Computed values

Calculations on Ga_{C} in cubic diamond (C) (charge 0, spin 1/2, about C3v symmetry, nucleus: C with 4 C at 1.53 to 1.55 Å, 2.34 Å from the atom with the most spin, mean of 3 alike) with PBEsol on HSE06 geometries yield an isotropic ¹³C hyperfine coupling a of 14.1 MHz, an axial ¹³C hyperfine coupling b (A∥ = a + 2b) of 4.87 MHz and a net spin on the atom (in its Voronoi cell) of 0.035 electrons.